Simulation summary

RPBE ΔSCF on r2SCAN+rVV10 geometries predicts that a surface Co atom (bonded to H and 9 Co; level with the adsorbate-free surface's top heavy atom; one of 2 alike) beside reacted SiH3Cl (split into ClH2Si (on Co) and H (on Co)) on bare Co(0001) surface (adsorbed at an areal density of 1.19/nm²) (remark: its lab check passed, but had no case like this; its calibration, in a metal, may not carry over; other products may be lower; about the mean of a spin-split line) has a Co 2p3/2 core-level binding energy relative to EF (calibrated against one experimental peak) of 778.16 eV.